First-principles data

the reaction Ta(HN(CH3)2)(N(CH3)2)2N* → Ta(N(CH3)2)2N* + HN(CH3)2* on N-terminated ε-TaN(10-11) was studied in r²SCAN+rVV10//rev-vdW-DF2 (remark: the same calculation in rev-vdW-DF2 missed its lab check), where its activation barrier from the adsorbed reactant equals 0.86 eV.
CH₃C(CH₂)O* → CH₃CCH₂* + O* on Mo(110) was studied in RPBE//rev-vdW-DF2, where its activation barrier from the adsorbed reactant equals 0.71 eV.
Within r²SCAN+rVV10//rev-vdW-DF2, fluorine transfer to the surface (MoF₆* → MoF₅* + F*) on tetragonal MoSi₂(112) with Si termination and an initial F adatom density of 9.7 nm⁻² (simulation cell of 1.24 nm² in the surface plane) (remark: the same calculation in rev-vdW-DF2 missed its lab check on clean surfaces' barriers; the surface itself rearranges; the layer rearranges into a higher form than its reference, and a lower one may exist; an adsorbed state may be short-lived; the barrier may be too high, as the path starts above the reactants' lowest state; may include a further rebuilding of the surface) is found to have an activation barrier from the adsorbed reactant of 0.29 eV.
the reaction ring-C6* → chain-C6* on Si-terminated NiSi2(111) (chain-C6: a chain of bare carbon atoms, ring-C6: a ring of bare carbon atoms) was studied in r²SCAN+rVV10//rev-vdW-DF2 (remark: the same calculation in rev-vdW-DF2 missed its lab check; the surface itself rearranges), where its activation barrier from the adsorbed reactant equals 0.54 eV.
Within rev-vdW-DF2, the reaction Ti(N(CH3)2)2Cl* → Ti(N(CH3)2)Cl* + N(CH3)2* on Si-terminated C49-TiSi2(021) (axes a < c < b) (remark: this method missed its lab check) is found to have an activation barrier from the adsorbed reactant of 0.10 eV.
the reaction tmm* → CH2C(CH)CH2* + H* on Si-terminated tetragonal WSi2(112) (tmm: trimethylenemethane) was studied in optB88-vdW//rev-vdW-DF2 (remark: the same calculation in rev-vdW-DF2 missed its lab check), where its activation barrier from the adsorbed reactant equals 1.37 eV.
the reaction Al(hfac)(CH3)2* → Al(hfac)(CH3)* + CH3* on Ru(0001) (hfac: hexafluoroacetylacetonate) was studied in r²SCAN+rVV10//rev-vdW-DF2 (remark: the same calculation in rev-vdW-DF2 missed its lab check), where its activation barrier from the adsorbed reactant equals 0.12 eV and its energy of the transition state relative to the gas-phase reactant equals -3.39 eV.
the reaction cyclo[CCH2CH2CHCHCH2CH2CH]* → cyclo[CCH2CH2CCHCH2CH2CH]* + H* on Ir(211) was studied in RPBE//rev-vdW-DF2, where its activation barrier from the adsorbed reactant equals 0.38 eV.